Compound & Symmetry & Theory & Average bond length from Rh to its 7 closest atoms [angstrom] \\
\hline
monoclinic RhAsP & P2$_1$/c, no. 14 & DFT-HSE06 & 2.455 \\